DFT results

Calculations on the etch step (*Si)2SiCl2 + HCl(g) → (*Si)SiCl3 + *SiH (HCl breaking the Si-Si back bond; once the site has reacted with 1 HCl) on Si(111) terminated with one Cl per outermost Si atom (cell area 1.15 nm²) with RPBE//r2SCAN+rVV10 (remark: r2SCAN+rVV10 missed its lab check on barriers; includes the strain of a crowded layer) yield an activation barrier (from the adsorbed state) of 3.07 eV, a transition-state energy (relative to the separated reactants) of 3.12 eV, a reverse barrier of 2.31 eV and an overall barrier (largest rise from any state to a later one) of 3.12 eV.